Computed values

rSCAN run on Hg8ZnS3Te6 (P31m, #157) (remark: doubtful: it includes the strain energy of another functional's geometry) finished: E_mix (ref. Hg3STe2 and Zn3STe2, both P3m1) = 8.015 meV per atom